{"formula": "Cu4In3Sn", "sg": "Pmm2", "case": "Pb substituting for In (site 2 of 3), 1 in 12", "xc": "r2SCAN", "N(E) within ~0.4 eV of EF [states/eV per atom]": 0.306}
{"formula": "RuSn2", "sg": "I4/mcm", "case": "Os substituting for Ru, 12.5% Os", "xc": "MS-PBEl", "N(E) within ~0.4 eV of EF [states/eV per atom]": 0.652}